Computed values

[HSE] o-HfO2 (space group Pca21, No. 29), Mg_Hf-V_O, charge +1, spin 1/2, on the O site with 3 Hf at a mean 2.10 Å, about C1 symmetry, nucleus: Hf with 7 O at 2.09 to 2.21 Å, 2.14 Å from the atom with the most spin (remark: this charge is never the stable one; the electron may be partly the host's own): net spin on the atom (in its Voronoi cell) = -0.011 electrons, net s spin on the atom (in its PAW sphere) = -0.001 electrons, net p spin on the atom (in its PAW sphere) = -0.001 electrons, net d spin on the atom (in its PAW sphere) = -0.011 electrons